DFT results

r2SCAN with HSE06 band edges run on Be5Te3Se2 in I-4m2, tetragonal, Se on the Te site (SeTe), 4f position, fractional coordinates 0, 0.5, 0.64, optimal growth conditions for forming this defect finished: formation energy with Fermi level in mid gap = 0.05 eV